First-principles data

crystal & case & method & remark & result \\
\hline
HBr on the P-dimer-terminated InP(100)-(2×2) surface with one H on each dimer & adsorbed as the whole molecule, 0.72 per square nanometre & r2SCAN+rVV10 & at best metastable, as a reacted form is lower in r2SCAN+rVV10 & slab deformation energy 0.05 eV; deformation energy of the adsorbate 0.15 eV; interaction energy of adsorbate and substrate frozen in their adsorbed geometries -0.68 eV; non-local van der Waals contribution to the adsorption energy -0.16 eV; zero-point vibrational energy difference upon adsorption 0.01 eV; highest-frequency harmonic mode of the adsorbate 1398 1/cm \\
GaMe3 adsorbed on amorphous Si3N4 with 4.3 F and 4.3 NH per nm² & adsorbed as the whole molecule, 0.86 per square nanometre & r2SCAN+rVV10 & one small patch, and a learned potential made the glass; the surface is metastable, as it has a lower form & slab deformation energy 0.15 eV; deformation energy of the adsorbate 0.14 eV; interaction energy of adsorbate and substrate frozen in their adsorbed geometries -1.07 eV; non-local van der Waals contribution to the adsorption energy -0.32 eV \\
InMe3 adsorbed on AlN(10-10), with one NH2 on each top Al and one H on each top N & adsorbed as the whole molecule, 1.08 per square nanometre & r2SCAN+rVV10 & - & slab deformation energy 0.42 eV; deformation energy of the adsorbate 0.17 eV; interaction energy of adsorbate and substrate frozen in their adsorbed geometries -1.66 eV; non-local van der Waals contribution to the adsorption energy -0.40 eV \\
SiMe3(NHSiMe3) adsorbed on hydroxylated wurtzite ZnO(0001), with 5.6 bridging OH per nm² & adsorbed as the whole molecule, 0.92 per square nanometre & r2SCAN+rVV10 & the slab has an unscreened polarization field; a bond of the surface opens & slab deformation energy 0.18 eV; deformation energy of the adsorbate 0.03 eV; interaction energy of adsorbate and substrate frozen in their adsorbed geometries -1.22 eV; non-local van der Waals contribution to the adsorption energy -0.56 eV \\
O$_{3}$ on GaAs(110) with every top Ga capped by one OH and every top As capped by one H & adsorbed as the whole molecule, 0.74 per square nanometre & r2SCAN+rVV10 & the surface is metastable, as it has a lower form; at best metastable, as a reacted form is lower in r2SCAN+rVV10; a bond of the surface opens & slab deformation energy 2.44 eV; deformation energy of the adsorbate 1.67 eV; interaction energy of adsorbate and substrate frozen in their adsorbed geometries -6.03 eV; non-local van der Waals contribution to the adsorption energy -0.19 eV; zero-point vibrational energy difference upon adsorption 0.03 eV; highest-frequency harmonic mode of the adsorbate 1000 1/cm \\
Hf(NMe2)4 adsorbed on bare amorphous HfO2 & adsorbed as the whole molecule, 0.84 per square nanometre & r2SCAN+rVV10 & one small patch, and a learned potential made the glass & slab deformation energy 1.39 eV; deformation energy of the adsorbate 2.41 eV; interaction energy of adsorbate and substrate frozen in their adsorbed geometries -7.64 eV; non-local van der Waals contribution to the adsorption energy -0.98 eV \\
CH$_{4}$ on unpassivated NiO(100) & adsorbed as the whole molecule, 0.73 per square nanometre & r2SCAN+rVV10 & no Hubbard U & slab deformation energy 0.01 eV; deformation energy of the adsorbate 0.01 eV; interaction energy of adsorbate and substrate frozen in their adsorbed geometries -0.28 eV; non-local van der Waals contribution to the adsorption energy -0.13 eV; zero-point vibrational energy difference upon adsorption 0.03 eV; highest-frequency harmonic mode of the adsorbate 3148 1/cm \\
HSi[N(CH3)2]3 adsorbed on the bare (100) surface of Cu & adsorbed as the whole molecule, 0.99 per square nanometre & r2SCAN+rVV10 & - & slab deformation energy 0.14 eV; deformation energy of the adsorbate 0.65 eV; interaction energy of adsorbate and substrate frozen in their adsorbed geometries -2.17 eV; non-local van der Waals contribution to the adsorption energy -0.84 eV \\
SiMe3Cl adsorbed on Pt(111), with a quarter layer of O in fcc hollows (2×2) & adsorbed as the whole molecule, 0.94 per square nanometre & r2SCAN+rVV10 & at best metastable, as a reacted form is lower in r2SCAN+rVV10 & slab deformation energy 0.04 eV; deformation energy of the adsorbate 0.06 eV; interaction energy of adsorbate and substrate frozen in their adsorbed geometries -0.87 eV; non-local van der Waals contribution to the adsorption energy -0.49 eV \\
octafluorocyclobutane adsorbed on hydroxylated bixbyite In2O3(111), with 3.4 bridging OH per nm² & adsorbed as the whole molecule, 0.56 per square nanometre & r2SCAN+rVV10 & - & slab deformation energy 0.00 eV; deformation energy of the adsorbate 0.02 eV; interaction energy of adsorbate and substrate frozen in their adsorbed geometries -0.57 eV; non-local van der Waals contribution to the adsorption energy -0.32 eV \\
O$_{3}$ on the bare 4H-SiC(11$\bar{2}$0) surface & adsorbed as the whole molecule, 0.93 per square nanometre & r2SCAN+rVV10 & at best metastable, as a reacted form is lower in r2SCAN+rVV10 & slab deformation energy 0.97 eV; deformation energy of the adsorbate 1.37 eV; interaction energy of adsorbate and substrate frozen in their adsorbed geometries -6.85 eV; non-local van der Waals contribution to the adsorption energy -0.21 eV; zero-point vibrational energy difference upon adsorption 0.07 eV; highest-frequency harmonic mode of the adsorbate 972 1/cm \\
Ti(OiPr)4 adsorbed on bare GaN(10-10) & coverage 0.55 per nm², intact & r2SCAN+rVV10 & - & slab deformation energy 0.68 eV; deformation energy of the adsorbate 2.62 eV; interaction energy of adsorbate and substrate frozen in their adsorbed geometries -7.59 eV; non-local van der Waals contribution to the adsorption energy -1.10 eV \\
CO(ads) on clean Ag(111) & adsorbed as the whole molecule, 0.87 per square nanometre & r2SCAN+rVV10 & - & slab deformation energy 0.02 eV; deformation energy of the adsorbate 0.00 eV; interaction energy of adsorbate and substrate frozen in their adsorbed geometries -0.39 eV; non-local van der Waals contribution to the adsorption energy -0.15 eV; zero-point vibrational energy difference upon adsorption 0.03 eV; highest-frequency harmonic mode of the adsorbate 2107 1/cm \\
Mo(C$_{6}$H$_{6}$)$_{2}$/Si(100)-(2×1) with OH and H on opposite ends of each dimer and every OH on the same side of the row & adsorbed as the whole molecule, 0.85 per square nanometre & r2SCAN+rVV10 & the surface is metastable, as it has a lower form & slab deformation energy 0.20 eV; deformation energy of the adsorbate 0.07 eV; interaction energy of adsorbate and substrate frozen in their adsorbed geometries -1.15 eV \\
BCl$_{3}$ on unpassivated IrO$_{2}$(110) & adsorbed as the whole molecule, 0.83 per square nanometre & r2SCAN+rVV10 & the thin slab distorts; at best metastable, as a reacted form is lower in r2SCAN+rVV10 & slab deformation energy 0.90 eV; deformation energy of the adsorbate 1.96 eV; interaction energy of adsorbate and substrate frozen in their adsorbed geometries -5.23 eV; non-local van der Waals contribution to the adsorption energy -0.54 eV; zero-point vibrational energy difference upon adsorption 0.04 eV; highest-frequency harmonic mode of the adsorbate 893 1/cm \\
SF$_{6}$ on free-standing single-layer h-BN & adsorbed as the whole molecule, 0.74 per square nanometre & r2SCAN+rVV10 & - & slab deformation energy 0.00 eV; deformation energy of the adsorbate 0.00 eV; interaction energy of adsorbate and substrate frozen in their adsorbed geometries -0.24 eV; non-local van der Waals contribution to the adsorption energy -0.17 eV \\
SiH$_{3}$(NiPr$_{2}$) on unpassivated Cu$_{2}$O(111) & adsorbed as the whole molecule, 0.81 per square nanometre & r2SCAN+rVV10 & at best metastable, as a reacted form is lower in r2SCAN+rVV10 & slab deformation energy 0.24 eV; deformation energy of the adsorbate 0.23 eV; interaction energy of adsorbate and substrate frozen in their adsorbed geometries -1.86 eV; non-local van der Waals contribution to the adsorption energy -0.51 eV \\
O$_{3}$(ads) on clean Ni(100) & adsorbed as the whole molecule, 1.04 per square nanometre & r2SCAN+rVV10 & at best metastable, as a reacted form is lower in r2SCAN+rVV10 & slab deformation energy 0.18 eV; deformation energy of the adsorbate 1.41 eV; interaction energy of adsorbate and substrate frozen in their adsorbed geometries -6.27 eV; non-local van der Waals contribution to the adsorption energy -0.24 eV; zero-point vibrational energy difference upon adsorption 0.03 eV; highest-frequency harmonic mode of the adsorbate 781 1/cm \\
CF$_{2}$ on unpassivated TiC(100) & adsorbed as the whole molecule, 0.82 per square nanometre & r2SCAN+rVV10 & - & slab deformation energy 0.22 eV; deformation energy of the adsorbate 0.56 eV; interaction energy of adsorbate and substrate frozen in their adsorbed geometries -3.35 eV; non-local van der Waals contribution to the adsorption energy -0.22 eV; zero-point vibrational energy difference upon adsorption 0.06 eV; highest-frequency harmonic mode of the adsorbate 1114 1/cm \\
acetylacetone (enol) adsorbed on bare Ru(10-10) & coverage 1.09 per nm², intact & r2SCAN+rVV10 & - & slab deformation energy 0.41 eV; deformation energy of the adsorbate 2.21 eV; interaction energy of adsorbate and substrate frozen in their adsorbed geometries -5.16 eV; non-local van der Waals contribution to the adsorption energy -0.78 eV \\